Simulation summary

| compound | symmetry | functional | result |
|---|---|---|---|
| Ba6Bi3Sb | P21/c, no. 14 | r2SCAN shifted to the HSE06 gap + SOC | long-wavelength index of refraction 3.06; high-frequency dielectric constant 9.36; n at 589 nm 3.32; birefringence Δn at long wavelengths 0.094; optical birefringence at 589 nm 0.230; threshold energy for direct absorption of 1 per micrometer 1.01 eV |
| KSrPSe4 | P21/m, no. 11 | r2SCAN+rVV10 shifted to the HSE06 gap | long-wavelength index of refraction 2.21; high-frequency dielectric constant 4.90; n at 589 nm 2.34; birefringence Δn at long wavelengths 0.060; optical birefringence at 589 nm 0.087; threshold energy for direct absorption of 1 per micrometer 2.85 eV |
| caesium dinitramide (CsN3O4) | Pca21, no. 29 | r2SCAN shifted to the HSE06 gap | long-wavelength index of refraction 1.67; high-frequency dielectric constant 2.78; n at 589 nm 1.71; birefringence Δn at long wavelengths 0.093; optical birefringence at 589 nm 0.113; Abbe number 24 |
| TlGaUCl6 | P-31c, no. 163 | r2SCAN+U shifted to the HSE06 gap | long-wavelength index of refraction 1.81; high-frequency dielectric constant 3.26; n at 589 nm 1.85; birefringence Δn at long wavelengths 0.054; optical birefringence at 589 nm 0.063; Abbe number 23 |